DFT results

HSE06 ΔSCF on r2SCAN+rVV10 geometries gives a surface Al atom (bonded to F and 3 N; 1.8 Å below the adsorbate-free surface's top heavy atom; Al-F 1.66 Å, Al-N 1.87 to 1.90 Å; one of 2 alike) beside intact adsorbed AlCl3 on AlN(0001) with a 3:4 ratio of adsorbed F to top-layer Al (coverage 1.00 × 10¹⁴ cm⁻²) (remark: its lab check passed, but had no case like this; the slab has an unscreened polarization field; partly dissociated, with a bond stretched by over 18%; the slab's own field lowers the top's lines by roughly 0.55 eV against the substrate's; at best metastable, as a reacted form is lower; a bond of the surface opens) an EB(Al 2p3/2) − EB(substrate Al 2p3/2) of -0.48 eV.

HSE06 ΔSCF on r2SCAN+rVV10 geometries gives a surface Al atom (bonded to 4 O and F, and to F of the adsorbate; 3.2 Å below the adsorbate-free surface's top heavy atom) beside reacted F2 (split into 2 × F (on Al)) on amorphous Al₂O₃ surface at a coverage of 7.2 F atoms per nm² (coverage 0.90 × 10¹⁴ cm⁻²) (remark: its lab check passed, but had no case like this; one small patch, and a learned potential made the glass; the surface is metastable, as it has a lower form; other products may be lower) an EB(Al 2p3/2) − EB(substrate Al 2p3/2) of -0.24 eV.

r2SCAN ΔSCF on r2SCAN+rVV10 geometries predicts that an Al atom (in CH3Al; bonded to C, and to 3 Ge of the surface) of the adsorbed product of the step AlMe2* → AlMe* + Me* (earlier: AlMe3 monomer dissociates at its bond to Me) on p(2×2) asymmetric-dimer reconstruction of clean Ge(100) (coverage 0.78 × 10¹⁴ cm⁻²) (remark: not checked against measurements; the product may have lower forms) has an Al 2p3/2 core-level shift vs. Al bonded to 3 C in gas-phase Al(CH3)3 of -1.50 eV, an initial-state Al 2p3/2 chemical shift relative to Al bonded to 3 C in gaseous trimethylaluminum (AlMe3) of 1.77 eV and a final-state relaxation contribution to the Al 2p3/2 XPS shift relative to Al bonded to 3 C in the gas-phase AlMe3 molecule of -3.27 eV.

HSE06 ΔSCF on r2SCAN+rVV10 geometries predicts that an Al atom (in C2H6Al; bonded to 2 C, and to 2 O of the surface) of the adsorbed product of the step O-H* + AlMe3 → O-AlMe2* + CH4 on dehydrated a-SiO₂ surface carrying free OH groups (1.4 per nm²) alongside strained, exposed Si atoms (coverage 0.69 × 10¹⁴ cm⁻²) (remark: not checked against measurements; one small patch, and a learned potential made the glass; the surface is metastable, as it has a lower form; the product may have lower forms) has an Al 2p3/2 core-level shift vs. Al bonded to 3 C in gas-phase Al(CH3)3 of -0.29 eV.

HSE06 ΔSCF on r2SCAN+rVV10 geometries predicts that an Al atom (bonded to 3 C, and to O of the surface) of intact adsorbed AlMe3 on amorphous HfO2 with 6.7 F per nm² (coverage 0.84 per nm²) (remark: not checked against measurements; one small patch, and a learned potential made the glass; the surface is metastable, as it has a lower form) has an Al 2p3/2 core-level shift vs. Al bonded to 3 C in gas-phase Al(CH3)3 of -1.07 eV.

PBEsol ΔSCF on r2SCAN+rVV10 geometries predicts that an Al atom (bonded to 3 N of the surface) of reacted AlEt3 (split into Al (on N) and 3 × C2H5 (on Si)) on bare (0001) face of beta-Si₃N₄ (coverage 0.67 × 10¹⁴ cm⁻²) (remark: not checked against measurements; the surface is metastable, as it has a lower form; other products may be lower) has an aluminum 2p3/2 binding energy minus that of aluminum bonded to 3 carbon atoms in gaseous AlEt3 of 1.21 eV.

PBEsol ΔSCF on r2SCAN+rVV10 geometries predicts that an Al atom (bonded to 2 C and Cl, and to O of the surface) of intact adsorbed AlMe2Cl on amorphous Si₂N₂O surface bearing 1.7 NH₂, 3.4 OH and 3.4 NH nm⁻² (coverage 0.85 × 10¹⁴ cm⁻²) (remark: not checked against measurements; one small patch, and a learned potential made the glass; the surface is metastable, as it has a lower form) has a shift in Al 2p3/2 binding energy from that of Al bonded to 2 C and Cl in gas-phase dimethylaluminum chloride (DMAC) of -2.07 eV.